According to DFT (PBEsol), site-exchange disorder in cubic Al₂La (space group #227) (S_LRO = 0.01, versus 1 for the ordered crystal and 0 for random site occupancy) (remark: the lattice partly rebuilt itself on relaxing; a cell changed shape, which a film might not allow; not fully relaxed) has a d_min(La–La) of 2.98 Å, a closest La···Al contact of 2.91 Å and a d_min(Al–Al) of 2.51 Å.